Task: estimate the r2SCAN molecular dynamics result for the recoil ejection of OH from the surface of 2×1-reconstructed Si0.5Ge0.5(100) with one H on each dimer atom, modified by adding O at 19.6 per nm² (single trajectory, recoil energy 7.25 eV, whole OH group kicked along the outward surface normal, 1 O–Si bond to the surface, group's O atom 1.43 Å below the topmost atom, 1.22 nm² cell, 0 K).
Answer: kinetic energy of the OH along the normal (at 6.19 fs) 5.49 eV, kinetic energy of the OH along the normal (at 13.62 fs) 3.23 eV, kinetic energy of the OH along the normal (at 22.49 fs) 1.74 eV, kinetic energy of the OH along the normal (at 35.99 fs) 1.00 eV, kinetic energy of the OH along the normal (at 51.88 fs) 0.63 eV and kinetic energy of the OH along the normal (at 72.88 fs) 0.46 eV